Q: What does r²SCAN+rVV10 give for Y4Te5Se (C2/m)?
A: The DOS(E_F) is 0.059 per eV per atom.